Simulation summary

A C-for-N substitution neighboring a Mg-for-B substitution (C_{N}–Mg_{B}) in boron nitride [F4̄3m] (charge +1, spin 1/2, about C1 symmetry, nucleus: B with 4 N at 1.53 to 1.56 Å, 1.53 Å from the atom with the most spin, mean of 2 alike) was studied in DFT-HSE06 (remark: probably depends on the cell's size; in a test radical the isotropic part was over 25% off the all-electron value), where its ¹¹B Fermi contact term A_iso equals -15.8 MHz and its dipolar hyperfine coupling T of ¹¹B (A∥ = a_iso + 2T) equals 1.76 MHz.